DFT results

Formula & Symmetry & Case & Functional & d$_{min}$(P-Al) [Å] & d$_{min}$(P-Sc) [Å] & Distance from P to the nearest ideal Sc lattice site (vacant) [Å] \\
\hline
Al3Sc & Pm-3m & P trapped at a vacancy of Sc, P next to 8 Al and 1 Sc & r2SCAN & 2.38 & 3.01 & 1.04 \\